Task: estimate the r²SCAN result for a Ga atom (bonded to 5 O; 3.25 Å from the defect) at interstitial H (charge -1; as H on metal; nearest metals Zn at 1.6 Å, Zn at 2.0 Å, Zn at 2.6 Å, Ga at 3.1 Å and Ga at 3.2 Å) in InGaZnO$_4$ in a low-density amorphous state at 5.53 g/cm³ (remark: not checked against measurements; a learned potential made the glass; usually not the lowest form at this charge; without the cell's charged background, about 0.2 eV higher per unit of positive charge; with the core hole its sign may differ).
Answer: Ga 1s binding energy shift without final-state effects, relative to the Ga average in the defect-free film -0.62 eV and Ga 1s binding energy shift in the initial-state approximation, relative to the same atom without the defect 0.02 eV

Task: estimate the r²SCAN result for a Ga atom (bonded to 4 O; 2.82 Å from the defect) at interstitial H (charge -1; as H on metal; nearest metals Zn at 1.6 Å, Zn at 1.9 Å, Zn at 2.6 Å, Ga at 2.8 Å and Zn at 3.2 Å) in amorphous In-Ga-Zn oxide (In:Ga:Zn = 1:1:2) (remark: not checked against measurements; a learned potential made the glass; usually not the lowest form at this charge; without the cell's charged background, about 0.2 eV higher per unit of positive charge; with the core hole its sign may differ).
Answer: Ga 1s binding energy shift without final-state effects, relative to the Ga average in the defect-free film -0.24 eV and Ga 1s binding energy shift in the initial-state approximation, relative to the same atom without the defect 0.04 eV

Q: What does r²SCAN give for a Ga atom (bonded to 4 O; 3.49 Å from the defect) at an O vacancy holding two H (charge +2; as one H on metal and a hydroxyl; the missing O was bonded to 1 In, 1 Ga and 2 Zn; nearest metals Ga at 1.7 Å, Zn at 2.1 Å, Zn at 2.3 Å, In at 2.8 Å and Ga at 3.5 Å) in amorphous In-Ga-Zn oxide (In:Ga:Zn = 1:3:2) (remark: not checked against measurements; a learned potential made the glass; without the cell's charged background, about 0.2 eV higher per unit of positive charge; with the core hole its sign may differ)?
A: The Ga 1s binding energy shift without final-state effects, relative to the Ga average in the defect-free film is 0.33 eV and the Ga 1s binding energy shift in the initial-state approximation, relative to the same atom without the defect is 0.06 eV.

Task: estimate the r²SCAN result for a Ga atom (bonded to 4 O; 3.55 Å from the defect) at an O vacancy (charge +2; the missing O was bonded to 3 Ga; nearest metals Ga at 2.1 Å, Ga at 2.6 Å, Ga at 2.7 Å, Ga at 3.1 Å and Ga at 3.4 Å) in amorphous In-Ga oxide (In:Ga = 1:5) (remark: not checked against measurements; a learned potential made the glass; includes a lasting rearrangement of the glass; without the cell's charged background, about 0.2 eV higher per unit of positive charge; with the core hole its sign may differ).
Answer: Ga 1s binding energy shift without final-state effects, relative to the Ga average in the defect-free film 0.06 eV and Ga 1s binding energy shift in the initial-state approximation, relative to the same atom without the defect -0.06 eV